First-principles data

crystal, symmetry, functional, result
YbKS2, R-3m, DFT-r2SCAN, largest spin moment within a sphere 0.77 μB
RhY2CaO6, P2_1/c, r2SCAN shifted to the HSE06 gap, refractive index at long wavelengths 2.36; electronic permittivity 5.59; refractive index at 589 nm 1.70; birefringence at long wavelengths 0.255; birefringence at 589 nm 0.626; onset of direct absorption at 1 per μm 1.71 eV
C11H10O4, P-1, r2SCAN+rVV10, mean Bader charge (C) 0.31 e; mean Bader charge (H) 0.13 e; mean Bader charge (O) -1.18 e
ZnPt2Pd, P4/mmm, DFT-r2SCAN, "electrons per atom (filled shells, Pd 4d) 9.3; band centre from the Fermi level (filled shells, Pd 4d) -3.03 eV; electrons per atom (filled shells, Pt 5d) 9.1; band centre from the Fermi level (filled shells, Pt 5d) -3.15 eV; electrons per atom (filled shells, Zn 3d) 10; band centre from the Fermi level (filled shells, Zn 3d) -7.15 eV"
BiAu5Ag6, Cmmm, DFT-r2SCAN, absorption of a small sphere in water (400 to 700 nm) 24 μm²/μm³; absorption of a small sphere in water (700 to 1350 nm) 2.1 μm²/μm³
InRuLa3, P-1, DFT-r2SCAN, nearest neighbours (La–Ru) 2.56 Å; nearest neighbours (Ru–In) 2.92 Å
GaNaK2Sb2, Ibam, r2SCAN+rVV10, distance to the next valence band 0.08 eV
Al3PdNi2Zr3, P-62m, DFT-r2SCAN, field gradient Vzz (Zr) 3.73 ×10²¹ V/m²; field gradient's asymmetry (Zr) 0.45; quadrupole coupling size (Zr) 15.9 MHz; highest NQR line (Zr) 4.59 MHz; field gradient Vzz (Ni) 5.27 ×10²¹ V/m²; field gradient's asymmetry (Ni) 0.00
VU2K3Te6, C2/m, r2SCAN+rVV10, "band centre from the valence band top (filled shells, V 3d) -1.20 eV; electrons per atom (filled shells, Te 5s) 1.7; band centre from the valence band top (filled shells, Te 5s) -10.93 eV; electrons per atom (filled shells, Te 5p) 4.7; band centre from the valence band top (filled shells, Te 5p) -2.55 eV"
V2FeO5, Cmcm, r2SCAN+U, bulk over shear modulus 2.43; longitudinal sound speed 8.20 km/s; transverse sound speed 4.23 km/s; mean sound speed 4.73 km/s; Debye temperature 630 K; minimum lattice thermal conductivity 1.9 W/(m K)
CrNi2Rh5, I4/mmm, DFT-r2SCAN, bulk modulus 232 GPa
CdBiKCl6, P-31c, r2SCAN+rVV10, electron density of states mass 2.1 m_e; effective density of conduction states at 300 K 7.4e+19 per cm³; distance to the next conduction band 0.00 eV; hole mass 20 m_e; hole density of states mass 19 m_e; effective density of valence states at 300 K 2.1e+21 per cm³
CdNa3K3Br8, R-3m, r2SCAN+rVV10 shifted to the HSE06 gap, onset of direct absorption at 1 per μm 4.74 eV; calculated onset above band gap 0.14 eV; onset of direct absorption at 10 per μm 5.44 eV; direct absorption at 589 nm 0.00 per μm; efficiency of an ideal solar cell 0.5 μm thick by direct absorption 0.0 %
SrCa4Pd5, P4/mmm, DFT-r2SCAN, volume 22 Å³ per atom
BiSn2Mg8, C2/m, DFT-r2SCAN, calculated band gap 0.0 eV
GaZn3Rh4, P4/mmm, DFT-r2SCAN, states at the Fermi level per eV per atom of its element (Rh 4d) 0.53; states at the Fermi level per eV per atom of its element (Zn 3d) 0.018; states at the Fermi level per eV per atom of its element (Ga 4s) 0.040; states at the Fermi level per eV per atom of its element (Ga 4p) 0.17